Within hybrid DFT (HSE06), the (100) face of orthorhombic ZrAsS in Immm (thickness t = 5.4 Å) is found to have a calculated band gap of 0.0 eV.
Within hybrid DFT (HSE06), the (110) face of tetragonal MnSc2Mg in P4/mmm (thickness t = 6.7 Å) is found to have a net magnetic moment of 0.6 μB/atom.
The (10-10) surface of La2IrAg in R-3m (12.1 Å film) was studied in hybrid DFT (HSE06), where its calculated band gap equals 0.0 eV.
Within DFT-LDA, AlIn2As3 in Cmc21 is found to have a hole mass (harmonic mean over directions) of 0.070 m_e.
Within r²SCAN+rVV10, monoclinic TaHf2Mg3N6 in C2/m is found to have a density of states within about 0.4 eV of the Fermi level of 0.159 states/eV per atom.
Within hybrid DFT (HSE06), the (010) surface of GaAl2B2N5 in Imm2 (21.4 Å film) is found to have an electron affinity of 1.6 eV.
Within hybrid DFT (HSE06), orthorhombic GaTiZr2C in Cmcm is found to have a formation energy of -0.7 eV/atom.
Within DFT (r2SCAN), the (10-10) face of hexagonal IrHfGe in P6_3mc (thickness t = 11.0 Å) (remark: doubtful: the cells may differ in a second way, such as a distortion that only some of them made, so their differences needn't come from the stated change) is found to have a work function of 4.8 eV.
A neutral missing oxygen atom (2-fold site) in rhombohedral Ta2Sr3O8 in R-3m (52-atom supercell, elemental reference states) was studied in r²SCAN+rVV10, where its formation energy equals 5.8 eV.
Arsenic incorporated on the niobium sublattice in D022 Al3Nb (on 1 of 9 sublattice sites) was studied in optB88-vdW, where its density of states within about 0.4 eV of the Fermi level equals 0.229 states/eV per atom.
Within DFT (PBEsol), the (101) face of tetragonal Ga6Y in P4/nbm (thickness t = 4.6 Å) (remark: doubtful) is found to have a density of states within about 0.2 eV of the Fermi level of 0.608 states/eV per atom.
A 2D sheet of trigonal Al2Mg2Se3Te2 in P-3m1 (number of layers: 2) was studied in rVV10, where its ionization energy equals 5.2 eV.